Calculated properties

At the SevenNet-0+D3(BJ) (machine-learned potential) level, ZnSn₃O₄ (space group Pmm2) (Pmm2 order with 45% unlike pairs) (remark: doubtful: it relaxed to a cell whose proportions differ from the given one's by over 8%) shows an energy difference ΔE with respect to the Pmm2 arrangement having 35% dissimilar-atom pairs of 0.001 meV/atom.